Calculated properties

compound, symmetry, case, functional, result
BiSc3Se6, R-3, -, HSE06, formation energy per atom -1.52 eV/atom
AlWO4, C2/m, "temperature: 300, mass of: W, mass: 27.0", "Boltzmann equation in r2SCAN, with W's mass set to 27", "wave-like tunneling fraction of the lattice thermal conductivity at 300 K from the Boltzmann transport equation in r2SCAN with the mass of one element altered 1.61 %; 4-phonon to total scattering rate ratio τ_4ph⁻¹/τ_tot⁻¹ for heat-carrying modes with one element's mass rescaled (phonon BTE, r2SCAN, 300 K) 3.4 %; phonon mean free path at 50% cumulative lattice thermal conductivity at 300 K (BTE, r2SCAN, one element's mass changed) 46.7 nm; r2SCAN phonon thermal conductivity in the a direction at 300 K from Boltzmann transport theory with one element's mass artificially altered 36.26 W/m-K; b-direction κ_ph at 300 K from the Peierls–Boltzmann equation at the r²SCAN level, with one element assigned a different atomic mass 52.04 W/m-K; κ_ph ∥ c (300 K, phonon BTE, DFT-r2SCAN, modified mass for one element) 38.57 W/m-K"
Ba4Ca2Sn9O24, C2/m, -, r2SCAN, magnetization M 0.00 μB per atom
Ti7TaN8, Fm-3m, -, r2SCAN, cell volume per atom 9.6 A^3/atom